Compound	Symmetry	Method	Modulus of rigidity (Hill average) [GPa]	VRH-averaged elastic modulus E [GPa]	Highest zone-center phonon frequency of the computed cell [cm-1]	Mixing enthalpy with respect to I4/mmm ScNb₈ and I4/mmm ScTa₈ [meV atom⁻¹]	Poisson's ratio (Hill)	Polycrystalline longitudinal sound velocity [km s⁻¹]
ScTa₃Nb₅	Imm2, no. 44	PET-OMAD-S (machine-learned potential)	17.72	50.87	205.5	2.455	0.435	3.788